PbZrSi2Se6 (P312, trigonal), start: r²SCAN, carriers: holes | G0W0 from r2SCAN, with spin-orbit coupling where it matters, at 300 K | DOS mass of holes mdh from G0W0 quasiparticle bands: 2.34 m_0
ZnAlSbTe (R3m, rhombohedral) | G0W0 from r2SCAN, with spin-orbit coupling where it matters, at 300 K | DOS mass of holes mdh from G0W0 quasiparticle bands: 0.39 m_0
AlGeO3 (P2_1/c, monoclinic) | G0W0 from r2SCAN, with spin-orbit coupling where it matters, at 300 K | DOS mass of holes mdh from G0W0 quasiparticle bands: 6.79 m_0
Ca2SnGeTe4 (Pm, monoclinic), start: r²SCAN, carriers: holes | G0W0 from r2SCAN, with spin-orbit coupling where it matters, at 300 K | DOS mass of holes mdh from G0W0 quasiparticle bands: 0.23 m_0
Mg2InSbTe2 (R3m) | G0W0 from r2SCAN, with spin-orbit coupling where it matters, at 300 K | DOS mass of holes mdh from G0W0 quasiparticle bands: 0.59 m_0